{"formula": "beta-Si3N4", "case": "cadmium at the silicon position, charge -1, spin 1/2, about Cs symmetry, nucleus: N with 3 Si at 1.72 to 1.74 Å, 2.73 Å from the atom with the most spin, mean of 2 alike", "xc": "DD-PBE0 on HSE06 geometries", "¹⁴N isotropic hyperfine coupling constant [MHz]": 1.59, "dipolar hyperfine coupling T of ¹⁴N (A∥ = A_iso + 2T) [MHz]": 1.54, "¹⁴N nuclear quadrupole coupling constant [MHz]": -2.31, "local spin population from Voronoi analysis [electrons]": 0.023}
{"formula": "wurtzite AlN", "sg": "P63mc", "case": "W on Al's site, charge +1, spin 1, about C3v symmetry, nucleus: N with 3 Al at 1.91 Å and 1 W at 2.09 Å, 2.09 Å from the atom with the most spin", "xc": "HSE06 hybrid DFT", "¹⁴N isotropic hyperfine coupling constant [MHz]": -2.62, "dipolar hyperfine coupling T of ¹⁴N (A∥ = A_iso + 2T) [MHz]": -1.25, "¹⁴N nuclear quadrupole coupling constant [MHz]": 0.91, "quadrupole asymmetry parameter": 0.00, "local spin population from Voronoi analysis [electrons]": 0.092, "integrated s spin density inside the atomic PAW sphere [electrons]": -0.001}
{"formula": "GaN", "case": "scandium-lithium pair (Sc_Ga–Li_Ga), charge 0, spin 1, about Cs symmetry, nucleus: N with 2 Ga at 1.89 Å, 1 Li at 1.94 Å and 1 Sc at 2.02 Å, 3.29 Å from the atom with the most spin", "xc": "HSE06 hybrid DFT", "¹⁴N isotropic hyperfine coupling constant [MHz]": 3.87, "dipolar hyperfine coupling T of ¹⁴N (A∥ = A_iso + 2T) [MHz]": 2.15, "¹⁴N nuclear quadrupole coupling constant [MHz]": 1.67, "quadrupole asymmetry parameter": 0.69, "local spin population from Voronoi analysis [electrons]": 0.099, "integrated s spin density inside the atomic PAW sphere [electrons]": 0.004}
{"formula": "c-BN", "case": "beryllium-beryllium pair (Be_B–Be_B), charge -1, spin 1/2, about C2v symmetry, nucleus: N with 2 B at 1.49 Å and 2 Be at 1.69 to 1.70 Å, with the most spin", "xc": "r²SCAN on HSE06 geometries", "remark": "in a test radical the isotropic part was over 25% off the all-electron value", "¹⁴N isotropic hyperfine coupling constant [MHz]": 19.1, "dipolar hyperfine coupling T of ¹⁴N (A∥ = A_iso + 2T) [MHz]": 18.6}